HfO4Zr (P-1), Co_i, alloy with ordered site occupancies, growth conditions best suited to forming the defect, μ_Co − μ_Co(elemental) = 0 eV by r2SCAN with HSE06 band edges (remark: a lower state may be missing; an unsure finite-size correction; not checked against measurements) → formation energy E_f of the defect with charge +4 for a Fermi level at the top of the valence band -5.21 eV
the reaction Rh(CH2CHCHCH2)(Cp)* + O* → Rh(cyclo[CCHCHCHCH])(CH2CHCHCH2)* + OH* on Rh(211) precovered with 7.9 O per nm², 1.78 nm² cell by rev-vdW-DF2 (remark: this method missed its lab check on clean surfaces' barriers; the layer rearranges into a higher form than its reference, and a lower one may exist; the barrier may be too high, as the path starts above the reactants' lowest state; the surface itself rearranges) → activation energy relative to the separately adsorbed reactants 1.90 eV
silanol-terminated SiO2 (α-cristobalite, (101) face) with 4.9 single ≡Si–OH sites per nm², C atom (in a molecule with no bond to the surface; bonded to 3 H and N; one of 8 alike) of intact adsorbed Zr(NMe2)4, adsorption density 0.61 nm⁻² by r2SCAN on r2SCAN+rVV10 geometries (remark: at best metastable, as a reacted form is lower) → ground-state q_Bader(C) 0.39 e, net Bader charge of the core-ionized carbon atom, core-hole charge included -0.75 e, change in adsorbate Bader electron population from the ground state to the core-hole state (overestimates electron transfer) 0.05, range of initial-state C 1s core-level shifts among like atoms (max − min) 0.52 eV
GaN, Mn_Ga-H_i pair, charge +1, spin 2, about Cs symmetry, nucleus: Ga with 4 N at 1.93 to 1.95 Å, 3.32 Å from the atom with the most spin, mean of 2 alike by HSE06 hybrid DFT (remark: the isotropic part lacks core polarization) → A_iso(⁶⁹Ga) 17.9 MHz, axial hyperfine coupling constant b of ⁶⁹Ga (with A∥ = a + 2b) 1.24 MHz
bare cubic TaN(100), distorted, reaction MoO2Cl2 → MoO2Cl* + Cl* (dissociative adsorption), 1.54 nm² cell by rev-vdW-DF2//r2SCAN+rVV10 (remark: not checked against measurements; its electronic state is in doubt; the ideal slab's distortion is peculiar to this cell) → energy of the product at the best site found, relative to the separated reactants -5.03 eV
H_i in a-In2O3, 180-atom cell, configuration 4 by r2SCAN + transition-state theory (remark: a learned potential made the glass; the activation energy is too high, to judge by measurements) → log10 of the diffusion prefactor in cm²/s (charge +1, 100 to 400 °C) -1.0
monoclinic HfO2 (P21/c), F on O's site next to Si on Hf's site, charge 0, spin 1/2, on the O site with 3 Hf at a mean 2.08 Å, about C1 symmetry, nucleus: O with 3 Hf at 2.09 to 2.16 Å, 2.49 Å from the atom with the most spin by HSE06 hybrid DFT → ¹⁷O A-tensor eigenvalue of smallest magnitude -27.8 MHz, principal component of A(¹⁷O) with the second-largest magnitude -27.8 MHz, oxygen-17 hyperfine interaction tensor eigenvalue farthest from zero -42.0 MHz, core-polarization contribution to the ¹⁷O isotropic hyperfine coupling constant 3.16 MHz
AlN, Ca_Al-Vac_Al pair, μ_tot(q = +1) = 1 μB, μ_tot(q = 0) = 0 μB by HISS (remark: the same atoms are lower as another defect; such values missed their lab check) → emission FWHM at 0 K for electron capture in charge state +1 0.58 eV, 0 K emission peak width (FWHM) for capture of a VBM hole by the 0 charge state 0.52 eV
GaSb:C (F-43m, N_C = 5.5×10²⁰ cm⁻³, 3.12% of Sb sites), periodically arranged neutral impurities, cell dimensions from r2SCAN+rVV10 for the undoped crystal, no spin-orbit interaction by TASK on r2SCAN geometries (remark: not checked against measurements) → ΔE_V on doping (host-core aligned) 0.013 eV, Bloch character retained by the valence band edge 96 %, fraction of the valence band edge state on carbon 1.1 %
cubic O3Y2, F_O-F_O pair, charge 0, atom: Y with 4 O at 2.21 to 2.32 Å and 2 F at 2.32 to 2.56 Å, 2.2 Å from the defect by r2SCAN meta-GGA → Y Bader charge q (ground state) 2.00 e, shift in the QTAIM atomic charge of Y from its value in the defect-free crystal -0.20 e
perovskite CaTiO3:Ba,Zr (6 Ba_Ca + 6 Zr_Ti per 8 f.u.), single SQS, relaxed to zero stress by r2SCAN+rVV10 (remark: not checked against measurements; the perovskite cell's tilts and polarity may come from its cation order) → E − 0.25 E(perovskite CaTiO3) − 0.75 E(perovskite BaZrO3) 228.5 meV per formula unit
amorphous oxide of In and Ga in the atomic ratio 1:5, In atom (bonded to 5 O; 2.66 Å from the defect) at interstitial H (charge -1; as a hydroxyl; nearest metals Ga at 2.6 Å, In at 2.7 Å, Ga at 2.8 Å, Ga at 2.9 Å and Ga at 3.2 Å) by r2SCAN meta-GGA (remark: such values missed their lab check, which had only other elements; a learned potential made the glass; metals trap two of the electrons, and in HSE06 such forms are almost never as stable as charge +1; includes a lasting rearrangement of the glass) → ¹¹⁵In quadrupole coupling C_Q (eQV_zz/h) -335 MHz, asymmetry η_Q of the quadrupole coupling tensor 0.54
amorphous oxide of In and Ga in the atomic ratio 1:1, O atom (bonded to 2 In and 1 Ga; 3.77 Å from the defect) at interstitial H (charge -1; as H on metal; nearest metals Ga at 1.5 Å, Ga at 1.7 Å, Ga at 2.9 Å, In at 3.0 Å and In at 3.3 Å) by LAK on r2SCAN geometries (remark: such values missed their lab check; a learned potential made the glass; usually not the lowest form at this charge) → ¹⁷O quadrupolar coupling constant C_Q 6.14 MHz
CO* dissociation to C* and O* on Ni2Al3(10-11) terminated by Al by optB88-vdW//rev-vdW-DF2 (remark: the same calculation in rev-vdW-DF2 missed its lab check) → activation energy from the adsorbed reactant 0.45 eV, transition-state energy relative to the gas-phase reactant -0.98 eV
interstitial C near the interface of amorphous Al2O3 on amorphous InGaZn4O7, 0.1 Å into the amorphous Al2O3 from interface 2, bonded to 2 O + 1 Zn at charge +3, bonded to 1 Ga + 1 O + 1 Zn at charge 0 by TASK (remark: one site in one model; shallow levels aren't counted; includes a wider rearrangement of the stack; a charge that is stable in HSE06 wasn't tried in r2SCAN; the defect moves or rebonds away from this site) → stable charge q between the valence and conduction band edges of a-InGaZn4O7 2 e
Si(100)-(2×1), with one OH and one H on each dimer, and every OH on the same side of the row, I atom (bonded to Si of the surface; accepting an H bond from O) of reacted HI (split into I (on Si) and H (on Si)), coverage 0.85 per nm² by r2SCAN ΔSCF on r2SCAN+rVV10 geometries (remark: its lab check passed, but had no case like this; the surface is metastable, as it has a lower form; other products may be lower) → I 3d5/2 binding energy (referenced to the vacuum level of the adsorbate-free surface, calibrated to one measured line) 624.25 eV